Calculated properties

Q: What does r2SCAN+rVV10 give for the reaction P-O + H2O → P-OH + H-O of one molecule with one P-O bond in phosphosilicate glass with one P to eight Si (modelled as Si32P4O74) (at one 1.56 Å bond picked for a low transition state, with the attacked P bonded to 4 O, and the leaving O to 1 P and 1 Si at an angle of 153° to the bond, before the molecule comes) (remark: the glass is a bond-switching model)?
A: The Bader charge on the attacked P atom is 3.76 e and the Bader effective charge of the departing O atom is -1.61 e.

Q: What does r2SCAN+rVV10 give for the reaction P-O + HF → P-F + H-O of one molecule with one P-O bond in BPSG oxide with atomic ratios B/Si = 3/14 and P/Si = 2/14 (simulation cell Si28B6P4O75) (reactant complex at one typical site, bond length 1.56 Å, attacked P bound to 4 O, leaving O bound to 1 P and 1 Si with a bond angle of 134°) (remark: the glass is a bond-switching model)?
A: The Bader charge on the attacked P atom is 3.78 e, the Bader effective charge of the departing O atom is -1.59 e, the Bader charge of the fluorine from the molecule is -0.79 e and the AIM charge on the hydrogen atom being transferred is 0.75 e.